Calculated properties

We ran DFT (PBEsol) on diffusion of the Si self-interstitial along the (011) twin boundary in MnP-type NiSi (remark: not checked against measurements; the defect's lowest form includes an antisite, and might come apart) and found that its E_seg relative to the same defect in bulk NiSi (negative = bound) is -0.49 eV.